Zr4O5N2 [Cc] by r²SCAN -> D_calc 5.91 g/cm3, formation energy with respect to competing phases 25 meV/atom, cohesive energy of the solid 7.34 eV/atom
B3 beryllium selenide, carriers: holes by a model fitted to full electron-phonon transport (PBEsol, on bands fitted to HSE06's, with spin-orbit coupling) -> maximum p-type power factor (direction-averaged, from a model fitted to full matrix elements) 24 μW/(cm K²)
Ti2NbAlC2 [P63/mmc] by linear response in r2SCAN -> electron-phonon coupling constant λ (r2SCAN) 0.29
ZnAlNOF6 [Imma], (110) surface plane by r2SCAN+rVV10 -> E_surf 0.37 J/m2
LiTb2Ni6Al7Si2 [Cmmm] by phonons alone in r2SCAN, at 300 K -> electron MFP at 300 K from r²SCAN 13.5 nm
RaPbF6 [P21/c] by HSE06 -> HSE06 BTE lattice thermal conductivity κL in the best-conducting direction at 300 K 0.84 W/(m K)
Be4AlAsSe4 [I-4] by r²SCAN -> volume per atom 18.4 A^3/atom
Ag3In2AlO6 [C2/m] by r²SCAN -> magnetization M 0.00 μ_B/atom
Mg3CoO4 [R-3m] by r2SCAN+U -> volume per atom 9.4 A^3/atom
NiZnAl4 [P4/nbm], (101) surface plane, without spin polarization by r²SCAN -> electron work function 4.49 eV
GdMnNi2Cu2 [Imm2], (011) surface plane by r²SCAN -> E_surf 1.61 J/m2
SrW2O6 [C2/m] by r2SCAN+U, with HSE06's ε∞ -> static dielectric constant 13.5
Na2Li2Ca8BiSb3O4 [Pmmm], carriers: both by HSE06 -> minimum direct CB1–CB2 splitting near the CBM (HSE06, up to 5 eV) 1.31 eV, minimum effective mass of holes over all directions at the HSE06 level 0.08 m0, mh* in the heaviest direction (HSE06) 0.52 m0, assured hole density-of-states effective mass (HSE06) 0.25 m0, valence band complexity factor Nv*K* from HSE06 1.6, assured Nv*K* for holes (HSE06) 1.6
K2TaNbO6 [R3m] by r²SCAN -> formation energy per atom -2.85 eV/atom
ScGa(BO3)2 [R-3] by r²SCAN -> elastic shear modulus 100 GPa, Young's modulus (Y) 257 GPa
LiTiO2 [I41/amd], double counting: following, bands: r2scan, kelvin: 600, wavelength: 633 by r2SCAN+DMFT at 600 K with no U on the anions, paramagnetic, from the conductivity under 0.5 eV -> ħω_p (DMFT, σ(ω) integrated from 0 to 0.5 eV) 3.82 eV